NiGeSe (space group P21/c) by r2SCAN → average imaginary part of the interband relative permittivity (800–2500 nm) 20
DyOs2Si2 (space group #139) by r2SCAN → real part of the dielectric function at 633 nm 0.14, ε_2 at 633 nm 7.9
Sr2CoGaO5 (space group Cmc21) by r2SCAN+U → effective mass of holes in the a direction 2.0 m_0, c-axis hole mass m_h,c 27 m_0
La2CoAl4Ge2 (space group #139) by r2SCAN → mean Bader effective charge Q_B of La 1.24 e, mean Bader effective charge Q_B of Co -3.95 e, mean Bader effective charge Q_B of Al 1.37 e, mean Bader effective charge Q_B of Ge -2.00 e